Task: estimate the LAK on r2SCAN geometries result for an O atom (bonded to 1 In, 2 Ga and 1 Zn at 1.87 to 2.26 Å) in a-InGaZnO<sub>4</sub> (pristine, quenched model 5) (remark: such values missed their lab check; a learned potential made the glass; the sign means little, as η is near 1).
Answer: C_Q (e²qQ/h) of ¹⁷O 1.96 MHz

Task: estimate the rev-vdW-DF2 result for an adlayer of tmm on Ru(0001) (1.02 nm² cell, tmm: trimethylenemethane).
Answer: E<sub>form</sub> per adsorbate (mean, 1.0 nm⁻², reference states CH<sub>4</sub>(g), H<sub>2</sub>(g)) 2.09 eV, E<sub>form</sub> per adsorbate (mean, 2.0 nm⁻², reference states CH<sub>4</sub>(g), H<sub>2</sub>(g)) 2.26 eV, E<sub>form</sub> per adsorbate (mean, 2.9 nm⁻², reference states CH<sub>4</sub>(g), H<sub>2</sub>(g)) 2.34 eV and E<sub>form</sub> per adsorbate (mean, 3.9 nm⁻², reference states CH<sub>4</sub>(g), H<sub>2</sub>(g)) 2.57 eV

Task: estimate the r2SCAN molecular dynamics result for the recoil ejection of Cl from the surface of surface obtained by adding 1.5 Cl atoms per nm² to bare Cu(111) (T = 0 K, cell area A = 0.66 nm², E<sub>recoil</sub> = 3.672 eV, outward and ⊥ surface, outermost Cl bound to 3 substrate Cu atoms, single trajectory).
Answer: force pulling the Cl atom back toward the surface at 13.45 fs 1.76 eV/Å, force pulling the Cl atom back toward the surface at 25.25 fs 1.71 eV/Å, force pulling the Cl atom back toward the surface at 42.32 fs 1.35 eV/Å, force pulling the Cl atom back toward the surface at 64.02 fs 0.79 eV/Å and force pulling the Cl atom back toward the surface at 85.92 fs 0.50 eV/Å

Q: What does DFT (r2SCAN) give for C<sub>i</sub> in zinc-blende SiGe (an ordered alloy, charge 0, C2v symmetry, atom: the defect's C, with 2 Si and 1 Ge as neighbours)?
A: The Einstein wavenumber ν̃_E in the stiffest direction with the remaining atoms held fixed is 895 cm^-1, the Einstein-oscillator wavenumber ν̃_E for one atom vibrating along its second-stiffest axis in an otherwise rigid lattice is 742 cm^-1 and the single-atom vibrational frequency in the softest direction with all other atoms frozen is 153 cm^-1.